First-principles data

rev-vdW-DF2 with HSE06 band edges predicts that Ta(i) in Al2SbAs [P-4m2] (ordered alloy, chemical potentials referenced to the elemental phases) (remark: a lower state may be missing; not checked against measurements) has an energy of defect formation with the Fermi level at the gap centre of 3.06 eV and a lowest-formation-energy charge state at midgap of 1 e.
optB88-vdW//rev-vdW-DF2 predicts that the reaction Ta(CH3)3(NH3)Cl2* → Ta(CH3)3Cl2* + NH3* on N-terminated ε-TaN(10-11) (remark: the same calculation in rev-vdW-DF2 missed its lab check) has a forward barrier Ea,fwd, referenced to the adsorbed reactant of 0.55 eV.
r²SCAN with semicore states predicts that the 18 Ga atoms in amorphous indium gallium oxide with an atomic In:Ga ratio of 3:1 (quenched structure 6, no defects) (remark: such values missed their lab check; a learned potential made the glass) has a mean absolute ⁷¹Ga NQCC (C_Q) over all Ga nuclei of 16.4 MHz, a mean absolute value of C_Q (eQV_zz/h) for ⁷¹Ga in the 10 GaO4 units of 17.1 MHz and a mean absolute value of C_Q (eQV_zz/h) for ⁷¹Ga in the 6 GaO5 units of 16.4 MHz.
r2SCAN gives an O atom (neighbours Ga at 1.77 Å (which has 4 O), Zn at 1.92 Å (3 O), Zn at 2.01 Å (3 O); 2.58 Å from the defect) at interstitial H (charge -1; as H on metal; nearest metals Zn at 1.7 Å, Zn at 1.8 Å, Zn at 2.8 Å, Zn at 3.0 Å and In at 3.0 Å) in amorphous In-Ga-Zn oxide (In:Ga:Zn = 1:1:2) (remark: such values missed their lab check; a learned potential made the glass; usually not the lowest form at this charge) a NQCC C_Q for ¹⁷O of -4.77 MHz and a quadrupole asymmetry parameter η of 0.72.
HSE06 predicts that Va(Mg)–Ti(Mg) in MgO [Fm-3m] (charge +1, spin 1/2, about Cs symmetry, nucleus: O with 5 Mg at 2.01 to 2.05 Å, 3.05 Å from the atom with the most spin) (remark: HSE06, which gave the structure, may spread the hole too far) has a net p-electron spin within the atom's projector augmented-wave sphere of 0.034 electrons.
HSE06 gives P on Si's site with added H near the interface of Si2N2O on Si(001) (3.5 Å into the Si from interface 1) (remark: one site in one model; one charge is only metastable; includes a wider rearrangement of the stack; an unsure charge correction; this method missed its lab check) a Fermi energy relative to the Si VBM at which charge states +1 and 0 are equally stable of 1.32 eV.
r²SCAN ΔSCF on r²SCAN+rVV10 geometries predicts that a surface N atom (bonded to 3 Ga, and to C of the adsorbate; 0.1 Å below the adsorbate-free surface's top heavy atom) beside intact adsorbed CoCp(CO)2 on bare (10-10) face of GaN (coverage = 1.01/nm2) (remark: its lab check passed, but had no case like this) has a N 1s binding energy (referenced to the vacuum level of the adsorbate-free surface, calibrated to one measured line) of 402.67 eV, a N 1s CLS relative to the substrate component of 0.88 eV, an initial-state N 1s chemical shift referenced to the substrate signal of 0.52 eV and a N 1s final-state shift vs. the substrate line of 0.36 eV.
HSE06 predicts that Nb on Si's site in 4H-SiC [P63mc] (4H polytype, charge -1, spin 1, on the quasi-cubic site of Si, about C3v symmetry, nucleus: C with 3 Si at 1.83 to 1.84 Å and 1 Nb at 2.08 Å, 2.08 Å from the atom with the most spin, mean of 3 alike) has an A_iso(¹³C) of -7.71 MHz, a dipolar ¹³C hyperfine coupling constant T (A∥ = a_iso + 2T) of 1.16 MHz, a N↑ − N↓ in the atom's Voronoi cell of 0.053 electrons, a s-projected spin magnetization within the atom's PAW sphere of -0.002 electrons and a net p-electron spin within the atom's projector augmented-wave sphere of -0.006 electrons.
r²SCAN+rVV10 gives tetragonal (P42/nmc) Hf0.5Zr0.5O2 with Ga on 3.12% of the cation sites, Sc on 3.12% of the cation sites and compensating vacancies on 1.56% of the O sites (stress-free, one quasi-random Hf15Zr15GaScO63 cell) (remark: not checked against measurements; the tetragonal cell is distorted, and is tetragonal only on average) a Hill average of the bulk modulus, KH of 188 GPa and a Hill average of the shear modulus, μH of 56 GPa.
PBEsol on r²SCAN geometries predicts that vacancy-mediated Cu diffusion in AuAl2 [Fm-3m] (Al-substitutional, in a pair with V_Al, rich limits at Δμi = 0 or zero vacancy formation energy, whichever is reached first, without other compounds) (remark: the same calculation in r2SCAN missed its lab check; an upper bound; diffusion in real samples may be far faster) has an Au-rich activation energy for diffusion via equilibrium vacancies of 2.15 eV and an Al-rich activation energy for diffusion via equilibrium vacancies of 2.83 eV.
HSE06 predicts that V_O with added F near the a-HfO2/a-InGaZnO4 interface (z = 2.0 Å into amorphous InGaZnO4, with z = 0 at interface 2) (remark: one site in one model) has a net spin moment of the cell at charge +1 of 0.00 μB, a shortest bond length of the F atom, to Ga, charge state +1 of 2.037 Å and an atomic charge of F in the intrinsic atomic orbital basis, charge state +1 of -0.51 e.
r²SCAN+rVV10 predicts that the band of the Al-Cl stretch of Cl bonded to Al (one mode per cell) at the reacting site before the step MoCl4* → MoCl3* + Cl* (earlier: MoCl5 dissociates at its bond to Cl) on bare (111)-oriented Al (cell area 1.1 nm²) (remark: not checked against measurements) has a surface-normal component of the infrared intensity per cell of 11 km/mol.
r²SCAN+rVV10 gives polar orthorhombic (Pca21) Hf0.5Zr0.5O2 with Sc on 12.5% of the cation sites and W on 6.25% of the cation sites (stress-free, one quasi-random Hf13Zr13Sc4W2O64 cell, uniform polarization reversal with oxygen crossing the cation planes, through Pbcm) (remark: this method missed its lab check; real films switch at far lower fields) an intrinsic Ec from the steepest slope of the path (forward) of 16.7 MV/cm and a backward intrinsic coercive field (maximum-slope estimate from the switching path) of 16.5 MV/cm.
r²SCAN-D4/SMD//B3LYP-D4 with no outer waters gives the aqueous conversion of [Hg(NO3)(OH)(H2O)2] (distorted seesaw, singlet, ligand bound by 1 O) to [Hg(NO3)(OH)] (linear, singlet, ligand bound by 1 O) (balanced by liquid water; ligand, in any protonation state: nitrate) (remark: not checked against measurements) a ΔG° at 25 °C of -7.8 kJ/mol.
HSE06 gives Va(O)–Ge(Y) in bixbyite Y2O3 (-2 charge state, spin-1/2, at the Y site with 6 O neighbors at an average distance of 2.28 Å, near-C1 symmetry) a N↑ − N↓ summed over all Ge atoms of 0.62 electrons, a N↑ − N↓ summed over all O atoms of 0.23 electrons and a N↑ − N↓ summed over all Y atoms of 0.14 electrons.
DD-RSH-CAM predicts that Gd(Hf) in HfZrO4 [P21] (atomically ordered alloy) (remark: this method missed its lab check; 4f levels left out) has a transition level ε(-/+) measured from the VBM of 1.53 eV and a transition level ε(-/+) measured down from the CBM of 5.19 eV.
HSE06 gives P(Al) in InAl7N8 [Cm] (chemically ordered alloy, 2a site, 4 N neighbors, mean bond length 1.91 Å) (remark: a charge may not be stable; the host's gap may be too narrow) a transition level ε(2-/0) measured from the VBM of 4.28 eV and a transition level ε(2-/0) measured down from the CBM of 0.26 eV.
transition-state theory on r²SCAN+rVV10 predicts that a single Co adatom on Ta(110) with Mg in a quarter of its top layer (remark: not checked against measurements; functionals disagree on its spin; the added element's arrangement is assumed; the prefactor is assumed, and may be tenfold off) has a rate constant kex(25 °C) per path for exchange with a surface atom of 2.2e-06 s⁻¹, a rate constant kex(100 °C) per path for exchange with a surface atom of 0.011 s⁻¹, a rate constant kex(250 °C) per path for exchange with a surface atom of 180 s⁻¹ and a rate constant kex(400 °C) per path for exchange with a surface atom of 39000 s⁻¹.
DD-PBE0 on HSE06 geometries predicts that N(i)–Ge(Al) in w-AlN (charge +1, spin 1/2, about Cs symmetry, nucleus: N with 4 Al at 1.85 to 1.91 Å, 3.64 Å from the atom with the most spin, mean of 2 alike) has a ¹⁴N Fermi contact hyperfine constant of 3.90 MHz, a nitrogen-14 anisotropic hyperfine parameter (A∥ − a)/2 of 1.49 MHz, a ¹⁴N quadrupole coupling constant e²qQ/h of -0.66 MHz and a N↑ − N↓ in the atom's Voronoi cell of 0.025 electrons.
ωB97M-V/C-PCM//B3LYP-D4 predicts that the oxidation of the Ge–Si bond in Ge(SiH3)3-SiH3 (a cluster model of SiGe) by aqueous H2O2 in the presence of HF (stepwise oxidation by 1 molar preassociated etchant with 3 added explicit waters) (remark: this method missed its lab check; in ωB97M-V/SMD it lies below a neighboring minimum, so is no barrier from that side) has a Gibbs energy change at 25 °C on going from the separated reactants to transition state 1 (Si-O formation accompanied by 2 H transfers) of 108.2 kJ/mol.
HSE06 ΔSCF predicts that a Hf atom (bonded to 6 O at 1.97 to 2.51 Å; 2.6 Å from the defect's centre; 0.7 Å into the amorphous Hf0.5Zr0.5O2 from the interface) at an O vacancy (charge +2; 2.7 Å into the amorphous Hf0.5Zr0.5O2 from the interface) in a stack of amorphous Hf0.5Zr0.5O2 on an amorphous SiO2 substrate (remark: atoms' shifts narrowly missed their lab check; one small model of the interface; includes a wider rearrangement of the stack; atoms move off their sites; the frozen core made Hf's shifts 21% too large in test molecules) has a Hf 4f binding energy shift relative to the average inside the defect-free amorphous Hf0.5Zr0.5O2 of 0.94 eV.
rev-vdW-DF2 gives the CH3C(CH2)CH3* → CH3C(CH2)CH2* + H* step on a θ-CuAl2(101) slab with mixed Al/Cu termination a breaking C-H bond distance at the TS of 1.81 Å, a magnitude of the imaginary frequency at the transition state in the rigid-slab approximation of 348 1/cm, a net adsorbate charge at the transition state from Bader analysis of -0.61 e and a zero-point vibrational energy correction to the forward reaction barrier of -0.18 eV.
HSE06 ΔSCF on r²SCAN+rVV10 geometries gives an O atom (bonded to O, and to Si of the surface; O-O 1.51 Å, O-surface Si 1.76 Å) of intact adsorbed O2 on Si0.5Ge0.5(100)-(2×1), with one Cl on each dimer atom (coverage 0.82 per nm²) (remark: one random arrangement of the alloy; at best metastable, as a reacted form is lower; a bond of the surface opens; less sure, as electrons probably drifted into a level that the hole pulls down) an O 1s binding energy (referenced to the vacuum level of the adsorbate-free surface, calibrated to one measured line) of 537.23 eV.
r²SCAN with semicore states predicts that an O atom (bonded to 3 In at 2.03 to 2.13 Å) in a-In–Ga–Zn–O with cation ratio In:Ga:Zn = 3:1:1 (quenched structure 7, no defects) (remark: such values missed their lab check; a learned potential made the glass) has a NQCC C_Q for ¹⁷O of 4.68 MHz.